With r²SCAN+rVV10, we obtain for polar orthorhombic (Pca21) ZrO2 with Nb on 6.25% of the cation sites and N on 3.12% of the anion sites (stress-free, one quasi-random Zr30Nb2O62N2 cell) (remark: not checked against measurements) a Hill bulk modulus, B$_H$ of 207 GPa and a polycrystalline shear modulus in the Hill approximation of 108 GPa. With r²SCAN+rVV10, we obtain for t-phase (P42/nmc) Hf$_{0.25}$Zr$_{0.75}$O$_2$ with an uncompensated O-vacancy concentration of 4.69% of O sites (cell and ions relaxed to zero stress, single Zr$_{24}$Hf$_8$O$_{61}$ SQS cell) (remark: not checked against measurements) a Hill bulk modulus, B$_H$ of 196 GPa and a polycrystalline shear modulus in the Hill approximation of 72 GPa. Calculations on tetragonal P42/nmc Hf$_{0.5}$Zr$_{0.5}$O$_2$ with Dy substituting 18.8% of the cation sites and charge-compensating vacancies on 4.69% of the O sites (cell and ions relaxed to zero stress, single Hf$_{13}$Zr$_{13}$Dy$_6$O$_{61}$ SQS cell) with r²SCAN+rVV10 (remark: not checked against measurements; the tetragonal cell is distorted, and is tetragonal only on average; nearer to cubic than to tetragonal) yield a Hill bulk modulus, B$_H$ of 207 GPa and a polycrystalline shear modulus in the Hill approximation of 88 GPa. Calculations on polar orthorhombic (Pca21) Hf0.5Zr0.5O2 with Y on 6.25% of the cation sites, Ge on 3.12% of the cation sites and compensating vacancies on 1.56% of the O sites (stress-free, one quasi-random Zr15Hf14Y2GeO63 cell) with HSE06 (remark: not checked against measurements) yield a Hill bulk modulus, B$_H$ of 198 GPa and a polycrystalline shear modulus in the Hill approximation of 96 GPa.